Computed values

r²SCAN gives Sr6HfO8 (Fm-3m, No. 225) a min. optical phonon freq. at Γ (imag. as negative) of 70.37 cm-1, an orientation-averaged phonon thermal conductivity at 300 K of 5.016 W/m·K and an average lattice thermal conductivity of the isotopically pure crystal at 300 K of 5.029 W/m·K.
r²SCAN predicts that rubidium azide (RbN3) (I4/mcm, No. 140) (on the lattice of KN3) has an average distance from each atom to its closest neighbor of 1.618 angstrom and a mean distance between the rubidium site and the 8 closest atoms of 2.948 angstrom.
GGA-PBEsol predicts that Mg2SnTe3 (P-3m1, No. 164) has a mean atomic volume of 27.7 A^3/atom.
r²SCAN gives Cr4Ru (I4/m, No. 87) (+2% biaxial strain in the (001) plane, other dimensions held) an average distance from each atom to its closest neighbor of 2.498 angstrom, a shortest Cr–neighbor distance in the first coordination shell of 2.475 angstrom and a longest Cr–X distance (X = first-shell neighbor) of 3.050 angstrom.
r²SCAN gives Sc2GaP (Cmcm, No. 63) (-0.5% biaxial strain in the (001) plane) a N(E) within ~0.2 eV of E_F of 0.488 states/eV per atom, an E_strain of 0.504 meV/atom and a direction-averaged in-plane stress σ_ip (positive for tension) of -0.794 GPa.
DD-PBE0 gives MgZnGeSe3S (P1, No. 1) a calculated bandgap energy of 2.68 eV.
r²SCAN gives Li3Ta2NbO9 (Cmmm, No. 65) a calculated direct band gap of 2.838 eV.
HSE06 predicts that AuZn2AlTe4 (I-42m) has a stiffness matrix element C13 of 41.06 GPa, a stiffness matrix element C33 of 70.35 GPa, a stiffness matrix element C44 of 30.93 GPa, a Voigt-Reuss-Hill Poisson ratio ν_VRH of 0.302, a v_L (polycrystal) of 3.662 km s⁻¹ and a transverse acoustic velocity v_T in polycrystalline form of 1.949 km s⁻¹.
N12 predicts that Cd4S3Te (Cm, No. 8) (-1.5% uniaxial strain along [100], other dimensions held) has a calculated direct band gap of 0.639 eV.
HISS predicts that potassium metagallate (KGaO2) (Pna21, No. 33) (on the lattice of KAlO2) has a min. optical phonon freq. at Γ (imag. as negative) of 60.89 cm-1.
r2SCANh predicts that BeAl2Se4 (I-4, No. 82) has a calculated bandgap energy of 3.46 eV.
r²SCAN predicts that MgHg3S2Se2 (Fmm2, No. 42) has a D_calc of 6.558 g/cm^3, an average distance from each atom to its closest neighbor of 2.534 angstrom, an a-axis lattice constant of 8.458 angstrom, a cell length b of 8.483 angstrom, a c of 11.97 angstrom and a mean distance between the mercury site and the 4 closest atoms of 2.622 angstrom.